Computed values

- near-surface diffusion of atomic S into the W(100) slab, 1.2 S atoms/nm² coverage, out of the favoured surface site into the favoured site 2.15 to 4.3 Å below the surface: r²SCAN+rVV10 on rescaled rev-vdW-DF2 geometries (remark: not checked against measurements; the saddle leads to a state with a displaced host atom) overall ΔE‡ (no ZPE correction) 6.93 eV
- hydroxylated β-Ga₂O₃(010) (5.8 nm⁻² terminal OH, 5.8 nm⁻² bridging OH), etch step *Ga + *OH + HF(g) + HF(g) → *Ga-F + HF(g) + H2O(g) (HF turning OH into H2O, with a second HF as the proton's relay), in-plane cell area of 1.37 nm²: HSE06-D3(BJ)//r²SCAN+rVV10 (remark: not checked against measurements; a better way to the gas may need less; a higher saddle may lie on the way; the saddle covers only a later part of the step) overall energy barrier (largest increase from any state to a subsequent one, including desorption) 1.97 eV
- LiF (100), ligand transfer F* + B(NMe2)3 → NMe2* + BF(NMe2)2, which hands NMe2 to a top Li atom (originally bonded to 5 F), cell area 1.18 nm²: rev-vdW-DF2//r²SCAN+rVV10 (remark: r2SCAN+rVV10 missed its lab check on barriers; a lower path may exist; a surface atom is also pulled from its site; the product has a lower form; the saddle may be that of another motion) overall barrier including desorption (largest rise from any state to a later one) 3.48 eV
- inward diffusion of O at the Ru(10-10) surface, the most weakly bound atom of an adsorbed layer of 14.4 O atoms/nm² (10 per cell), with the others left on the surface, from its most stable site up to 2.15 Å deep to that 2.15 to 4.3 Å deep: RPBE on rescaled rev-vdW-DF2 geometries (remark: not checked against measurements) overall ΔE‡ (no ZPE correction) 2.14 eV
- α-cristobalite SiO2(101) with 4.9 single silanols per nm², reaction O-H* + Mg(EtCp)2 → O-Mg(EtCp)* + EtCpH (first ligand exchange), 1.63 nm² cell: rev-vdW-DF2//r²SCAN+rVV10 (remark: r2SCAN+rVV10 missed its lab check on barriers; the path ends above the lowest product, and the step's own rise may be far lower) overall energy barrier including desorption (largest rise from any state to a subsequent one) 1.05 eV
- outward F diffusion step at the CoSi₂(110) surface terminated by Co and Si, 1.2 at./nm² of F, subsurface-to-surface migration between the most stable sites, starting depth up to 2.15 Å: RPBE on rescaled rev-vdW-DF2 geometries (remark: not checked against measurements) overall ΔE‡ (no ZPE correction) 0.22 eV
- CuCl (110), ligand transfer Cl* + Ga(CH3)3 → CH3* + GaCl(CH3)2, which hands CH3 to a top Cu atom (originally bonded to 3 Cl), cell area 1.60 nm²: HSE06-D3(BJ)//r²SCAN+rVV10 (remark: r2SCAN+rVV10 missed its lab check on barriers; a higher saddle may lie on the way; a lower path may exist; other bonds change too; the product has a lower form; the whole slab distorted, so it may not be the real surface) overall barrier including desorption (largest rise from any state to a later one) 1.99 eV
- out-diffusion of O at Si-terminated C49-TiSi₂(021), axes a < c < b, the most weakly bound atom of an adsorbed layer of 4.9 O atoms/nm² (4 per cell), with the others left on the surface, from its most stable site up to 2.37 Å deep to that on the surface: rev-vdW-DF2 (remark: not checked against measurements; the real surface would probably be partly covered by its own adatoms) overall ΔE‡ (no ZPE correction) 0.23 eV, shift in activation energy due to zero-point vibrations -0.02 eV, frequency factor at 300 °C 7.3e+12 s⁻¹
- fluorinated α-phase Al₂O₃(0001) with 10.2 F per square nanometre, ligand transfer F* + Al(CH3)3 → CH3* + AlF(CH3)2, which hands CH3 to a top Al atom (originally bonded to 2 O and 2 F; already with 2 CH3 in place of as many F), cell area 1.37 nm²: RPBE//r²SCAN+rVV10 (remark: r2SCAN+rVV10 missed its lab check on barriers; a lower path may exist; other bonds change too; the barrier may be largely the molecule's release from another site; the product has a lower form; the starting surface has a lower form) overall barrier including desorption (largest rise from any state to a later one) 3.40 eV
- Si(110), with one H on each top Si atom, etch step (*Si)(*SiH)2SiH → the surface without it + SiH2(g) (SiH2 leaving, with its neighbour's H), 1.25 nm² cell: r²SCAN+rVV10 (remark: this method missed its lab check on barriers; a spin crossing wasn't calculated; for the first to leave a perfect terrace; the products lie above the transition state; the saddle covers only part of the step) overall energy barrier (largest increase from any state to a subsequent one, including desorption) 5.84 eV
- hydroxylated ZrO₂ (monoclinic) (001), 7.5 bridging OH/nm^2, reaction O-H* + AlEt3 → O-AlEt2* + C2H6 (first ligand exchange), surface supercell of 1.07 nm²: RPBE//r²SCAN+rVV10 (remark: r2SCAN+rVV10 missed its lab check on barriers; the path ends above the lowest product, and the step's own rise may be far lower) overall energy barrier including desorption (largest rise from any state to a later one) 0.35 eV
- outward O diffusion step at the Ti₅Si₃(0001) surface terminated by Si and Ti, 4.2 O/nm² adlayer (2 per cell), initial state: weakest-bound atom at its most stable site up to 2.15 Å deep, final state: at its most stable surface site, others adsorbed throughout: rev-vdW-DF2 (remark: not checked against measurements; the saddle leads to a state with another adatom moved) overall ΔE‡ (no ZPE correction) 2.70 eV, shift in activation energy due to zero-point vibrations -0.01 eV, frequency factor at 300 °C 6.4e+12 s⁻¹
- migration of atomic nitrogen out toward the stepped (321) face of molybdenum, 3 N adatoms per cell (5.4 per nm²), the least tightly bound one going from its lowest-energy absorbed state 2.15–4.3 Å deep to the lowest-energy one up to 2.15 Å deep, the rest staying on the surface: rev-vdW-DF2 (remark: not checked against measurements; a whole plane shifted sideways, so it may depend on the slab's size) overall ΔE‡ (no ZPE correction) 1.13 eV, shift in activation energy due to zero-point vibrations -0.02 eV, frequency factor at 300 °C 7.2e+12 s⁻¹
- (01-12) GaF₃ with one additional GaF₃ unit, ligand transfer F* + Hacac → acac* + HF, which hands acac to the added Ga atom (originally bonded to 6 F), cell area 2.01 nm²: HSE06-D3(BJ)//r²SCAN+rVV10 (remark: r2SCAN+rVV10 missed its lab check on barriers; a bond has opened before the start, over an unknown barrier; a higher saddle may lie on the way; the barrier may be largely the molecule's release from another site; the product has a lower form) overall barrier including desorption (largest rise from any state to a later one) 1.38 eV
- hydroxylated monoclinic HfO2(-111), with 2.3 terminal OH and 2.3 bridging OH per nm², reaction O-H* + SiH2(NEt2)2 → O-SiH2(NEt2)* + HNEt2 (first ligand exchange), 1.31 nm² cell: ωB97M-V//r²SCAN+rVV10 (remark: r2SCAN+rVV10 missed its lab check on barriers; a barrierless path may exist; a higher saddle may lie on the way; a lower path may exist; the path ends above the lowest product, and the step's own rise may be far lower; the reference surface relaxed to a lower form) overall energy barrier including desorption (largest rise from any state to a later one) 1.13 eV
- (100)-oriented β-ZrF₄ surface, ligand transfer F* + SiHCl(CH3)2 → Cl* + SiHF(CH3)2, which hands Cl to a top Zr atom (originally bonded to 6 F), cell area 1.54 nm²: r²SCAN+rVV10 (remark: this method missed its lab check on barriers; a more strongly bound state lies off this path) overall barrier including desorption (largest rise from any state to a later one) 0.87 eV